formula	case	method	remark	result
interstitial H near the interface of SiO2 on Si(110)	0.2 Å into the Si from interface 1, bonded to 1 Si at charge +1, bonded to 1 Si at charge -1, Fermi level at the VBM of Si, against H2 molecules	HISS	one site in one model; its depth differs with its charge; not checked against measurements	formation energy of the defect with charge q = -1 2.58 eV
Ti-alloyed polar Pca2₁ ZrO2 with Ti on 6.25% of cation sites	unstressed, one Zr30Ti2O64 SQS, +P to −P along the lowest unconstrained path located, 32 f.u. switched	r²SCAN+rVV10	not checked against measurements; the saddle is unconfirmed	transition-state energy for polarization switching, relative to the initial polar state 28.7 meV per formula unit
gas-phase reaction HN(CH3)2 + SiCl(OSiH3)3 → HCl + Si(OSiH3)3(N(CH3)2)	second reactant: a molecular model of a chloride; surface modeled: silica	transition-state theory with Eckart tunneling on ωB97M-V//ωB97X-D3(BJ)	not checked against measurements; overstated, as the saddle lies below the reactants	log₁₀ of the rate coefficient in cm³ molecule⁻¹ s⁻¹ at 100 °C in the high-pressure limit -18.3; log₁₀ of the rate coefficient in cm³ molecule⁻¹ s⁻¹ at 200 °C in the high-pressure limit -18.0; log₁₀ of the rate coefficient in cm³ molecule⁻¹ s⁻¹ at 300 °C in the high-pressure limit -17.7; log₁₀ of the rate coefficient in cm³ molecule⁻¹ s⁻¹ at 400 °C in the high-pressure limit -17.5
gas-phase ion-pair formation e⁻ + PH2(iPr) → PH2⁻ + iPr⁺ + e⁻	-	r²SCAN-D4//ωB97X-D3(BJ)	not checked against measurements	thermochemical threshold at 0 K 8.80 eV
gas-phase reaction Ti(tBu)(NMe2)3 → TiH(NMe2)3 + Me2C=CH2	-	PBE0-D3(BJ)	-	imaginary frequency of the transition state (absolute value) 222 cm^-1; C···H separation in the TS structure for the bond undergoing scission 1.818 angstrom; Ti···C separation in the TS structure for the bond undergoing scission 2.524 angstrom; forming Ti-H bond length in the transition state 1.712 angstrom
bare amorphous InGaZnO4	surface Zn atom (bonded to 3 O, and to F of the adsorbate; 1.5 Å below the adsorbate-free surface's top heavy atom) beside reacted HF (split into F (on In and Zn) and H (on O)), coverage 0.86 per nm²	r²SCAN ΔSCF on r²SCAN+rVV10 geometries	its lab check passed, but had no case like this; one small patch, and a learned potential made the glass; other products may be lower	Zn 2p3/2 binding energy shift relative to the substrate peak 0.80 eV; initial-state contribution to the Zn 2p3/2 core-level shift relative to the substrate peak 0.55 eV; ΔBE_final(Zn 2p3/2) vs. substrate peak 0.25 eV
the gas-phase dissociative electron attachment e⁻ + CHI2 → CI2⁻ + H	-	PBE0-D3(BJ)//ωB97X-D3(BJ)	not checked against measurements	thermochemical threshold at 0 K 1.63 eV
the reaction RhO(chd)* → Rh(chd)* + O* on Rh(211)	chd: 1,3-cyclohexadiene	harmonic transition-state theory on rev-vdW-DF2	this method missed its lab check on barriers	log10(kf/s⁻¹) at 200 °C 11.4; log10(kf/s⁻¹) at 300 °C 11.6; log10(kf/s⁻¹) at 400 °C 11.7; common logarithm of the rate constant of the back reaction in s⁻¹ per site, at 300 °C and unit coverages 8.2
gas-phase dissociative ionization e⁻ + Hf(NH2)2(NMe2) → Hf(NH2)2 + NMe2⁺ + 2 e⁻	-	CCSD(T)//ωB97X-D3(BJ)	not checked against measurements; the spin-orbit correction may lower a closed shell slightly too much; a ground state's spin is unsure; the ion is taken intact, though it has a lower isomer	thermochemical threshold at 0 K 12.68 eV
gas-phase reaction SnH3(NEt2) → SnH2 + HNEt2	-	CCSD(T)//PBE0-D3(BJ)	not checked against measurements	enthalpy of activation, ΔH‡, at T = 298 K for one step 178.4 kJ/mol
gas-phase dissociative electron attachment e⁻ + HNEt2 → CH3CH2NHCH2CH2 + H⁻	parent molecule: diethylamine	CCSD(T)//ωB97X-D3(BJ)	not checked against measurements	thermochemical threshold at 0 K 3.59 eV
amorphous mixed oxide of indium, gallium and zinc in the atomic proportions 5:1:3	O atom (bonded to 4 In at 2.11 to 2.58 Å), non-defective cell, melt-quench realization 3	r2SCAN	such values missed their lab check; a learned potential made the glass; the sign means little, as η is near 1	NQCC C_Q for ¹⁷O 0.84 MHz; EFG asymmetry parameter η 0.92